mixed H/Br-terminated Si(111) obtained by exchanging 5.2 H per nm² for Br on the fully H-capped top Si atoms, one impact of a neutral 25 eV Ar atom, normal incidence at 0 K, aimed 0.1 Å off the highest Si, the path missing an H 1.5 Å above the top by 0.11 Å and a top-level Si by 0.10 Å, when the force on the projectile is largest
functional: PBEsol on r2SCAN geometries
remark: not checked against measurements; one trajectory, not a mean
P.E. w.r.t. the resting slab and a non-interacting projectile: 6.88 eV

β-Si3N4(0001) with 6.0 NH2 and 6.0 NH per nm² after 4.0 NH2 per nm² were exchanged for Cl, one impact of a neutral 25 eV Ar atom, 0° incidence, line of flight 1.45 Å from Cl located 0.3 Å above the top and 1.65 Å from H located 0.8 Å under the top, surface temperature 0 K, at the frame of greatest force on the projectile
functional: r2SCAN+rVV10 on r2SCAN geometries
remark: not checked against measurements; one trajectory, not a mean
P.E. w.r.t. the resting slab and a non-interacting projectile: 9.08 eV